{"formula": "N on O's site in amorphous InGaZnO4 of low density (4.75 g/cm³)", "case": "at an O site originally bonded to Ga at 1.83 Å, Zn at 2.00 Å, In at 2.06 Å", "xc": "r²SCAN", "remark": "a learned potential made the glass; not checked against measurements, and a related check on crystals missed; a single hole may be bound too weakly; one site in one model", "correlation energy U including structural relaxation [eV]": 1.12}